First-principles data

formula; space group; system; functional; remark; result
Ni3AuSi6; R-3m; r2SCAN structure; DFT-PBEsol; -; "(ρ₀λ)_a, constant mean free path 12.7 ×10⁻¹⁶ Ω m²; resistivity–mean free path product for transport along c, constant-λ approximation 58.0 ×10⁻¹⁶ Ω m²; resistivity-mean free path product ρλ in the constant-λ approximation (from the orientationally averaged conductivity) 17.2 ×10⁻¹⁶ Ω m²"
Rh5Ca2B4; Fmmm, No. 69; r²SCAN geometry, a < b < c setting; DFT-HSE06; -; "(ρ₀λ)_a, constant mean free path 20.0 ×10⁻¹⁶ Ω m²; ρ₀λ product along b (constant mean free path approximation) 21.5 ×10⁻¹⁶ Ω m²; resistivity–mean free path product for transport along c, constant-λ approximation 16.6 ×10⁻¹⁶ Ω m²; resistivity-mean free path product ρλ in the constant-λ approximation (from the orientationally averaged conductivity) 19.1 ×10⁻¹⁶ Ω m²"
hexagonal Laves phase Os2Lu; -; at the r2SCAN equilibrium geometry; DFT-HSE06; -; "(ρ₀λ)_a, constant mean free path 16.8 ×10⁻¹⁶ Ω m²; resistivity–mean free path product for transport along c, constant-λ approximation 6.89 ×10⁻¹⁶ Ω m²; resistivity-mean free path product ρλ in the constant-λ approximation (from the orientationally averaged conductivity) 11.4 ×10⁻¹⁶ Ω m²"
Zn3Y; Pnma, No. 62; at the r2SCAN equilibrium geometry, lattice constants ordered b < a < c; DFT-PBEsol; -; "(ρ₀λ)_a, constant mean free path 17.0 ×10⁻¹⁶ Ω m²; ρ₀λ product along b (constant mean free path approximation) 14.2 ×10⁻¹⁶ Ω m²; resistivity–mean free path product for transport along c, constant-λ approximation 23.1 ×10⁻¹⁶ Ω m²; resistivity-mean free path product ρλ in the constant-λ approximation (from the orientationally averaged conductivity) 17.4 ×10⁻¹⁶ Ω m²"
Ru3Sn7; Im-3m; r2SCAN structure; DFT-HSE06; -; ρ₀λ figure of merit in the constant-mean-free-path approximation 25.7 ×10⁻¹⁶ Ω m²
Al2CuIr; Cmme, No. 67; r2SCAN cell and atomic positions, with b > c > a; DFT-r2SCAN; -; "(ρ₀λ)_a, constant mean free path 55.6 ×10⁻¹⁶ Ω m²; ρ₀λ product along b (constant mean free path approximation) 71.0 ×10⁻¹⁶ Ω m²; resistivity–mean free path product for transport along c, constant-λ approximation 127 ×10⁻¹⁶ Ω m²; resistivity-mean free path product ρλ in the constant-λ approximation (from the orientationally averaged conductivity) 75.1 ×10⁻¹⁶ Ω m²"
CdPdLa; P-62m, No. 189; at the r2SCAN equilibrium geometry; r2SCAN + SOC; -; "(ρ₀λ)_a, constant mean free path 24.2 ×10⁻¹⁶ Ω m²; resistivity–mean free path product for transport along c, constant-λ approximation 12.1 ×10⁻¹⁶ Ω m²; resistivity-mean free path product ρλ in the constant-λ approximation (from the orientationally averaged conductivity) 18.1 ×10⁻¹⁶ Ω m²"
AlTi2C MAX phase; P63/mmc, No. 194; -; DFT-r2SCAN; not checked against measurements; "(ρ₀λ)_a, constant mean free path 12.4 ×10⁻¹⁶ Ω m²; resistivity–mean free path product for transport along c, constant-λ approximation 51.4 ×10⁻¹⁶ Ω m²; product of bulk resistivity and electron mean free path, averaged over current directions, with constant mean free path 16.6 ×10⁻¹⁶ Ω m²"